Computed values

H-passivated 4H-SiC(000-1), one H on each outermost C, after 2.0 O per nm² have been taken up, removal of one surface atom as Si(g), 0.98 nm² cell / rev-vdW-DF2//r²SCAN+rVV10 (remark: not checked against measurements; a rebuilt layer, which a real surface needn't reach; an upper bound; on the hexagonally stacked one of this polytype's two terraces) / lowest removal energy found among the sites, with any ligands supplied by the surface 8.93 eV
initially clean InP(110) after adsorption of 10.9 I atoms per nm², removal of one surface atom as PI3(g), 1.47 nm² cell / rev-vdW-DF2//r²SCAN+rVV10 (remark: not checked against measurements; a rebuilt layer, which a real surface needn't reach; an upper bound) / lowest removal energy found among the sites, with any ligands supplied by the surface 1.28 eV